DFT results

Within DFT-HSE06, wurtzite-derived BeCN2 is found to have a computed direct band gap of 7.18 eV, a calculated density of 3.36 g/cc and a ΔE vs. competing phases of 94 meV per atom. ordered Ga0.5Al0.5Sb [P-4m2] was studied in DFT-HSE06, where its computed direct band gap equals 1.26 eV. Within DFT-r2SCAN, a WO3(001) slab [I-42d] (on: cation) is found to have an E_ads(H2O) on a metal or metalloid ion of -1.49 eV and a cation-site adsorption energy of H2O relative to that of NH3 of 0.36 eV. Within r2SCAN+rVV10, Mg3K4Rb2Si3Te6Se6 [Cmm2] is found to have a total magnetic moment per atom of 0.00 μ_B/atom. Within r2SCAN+rVV10, PbIn4Te3 [I4/mcm] is found to have a total magnetic moment per atom of 0.00 μ_B/atom. Within DFT-r2SCAN, InTi36MgSi16N18 [Pm] is found to have an E_f of -1.28 eV atom⁻¹. Bi3Te4 [R-3m] was studied in r2SCAN+D4, where its mean atomic volume equals 34.8 A^3/atom. TaFe2Si [Fm-3m] was studied in DFT-r2SCAN, where its total magnetic moment per atom equals 0.00 μ_B/atom. Within DFT-r2SCAN, a NaSb3O8(111) slab [P21/c] is found to have a surface energy γ of 1.08 J m⁻². MoTiB2 [Amm2] was studied in DFT-r2SCAN, where its total magnetic moment per atom equals 0.00 μ_B/atom. Within DFT-r2SCAN, Nb4GdSe8 [P63/mmc] (remark: the magnetic order is undecided) is found to have a largest local moment of 6.99 Bohr magnetons, a μ_0M_s of 0.30 T, a spin polarization ratio at the Fermi energy (absolute value) of 29 % and a magnetic energy difference ΔE = E_other − EFM (lowest-energy other order) of 0.0 meV per magnetic atom. Cd3Pt2Cs [P6/mmm] was studied in DFT-r2SCAN, where its mean atomic volume equals 25.4 A^3/atom. AlGaIr2Ca [P4/nmm] was studied in r2SCAN+rVV10, where its total magnetic moment per atom equals 0.00 μ_B/atom. Ga13Cs3As10 [R-3] was studied in DFT-PBEsol, where its G-modulus equals 30 GPa and its modulus of elasticity equals 74 GPa. Within DFT-r2SCAN, BiNi2Y5 [I4/mcm] is found to have a computed VBM–CBM gap of 0.00 eV. Al16InAg15Se24S8 [P1] was studied in r2SCANh, where its E_f equals -0.79 eV atom⁻¹.